Computed values

CaCu3Si3GeO12 in R-3 was studied in r²SCAN, where its net magnetic moment μ equals 0.1 Bohr magnetons per atom.